Computed values

compound; symmetry; functional; volume per atom [Å³ per atom]
La2O(IO3)(IO4); Pc; r²SCAN+rVV10; 15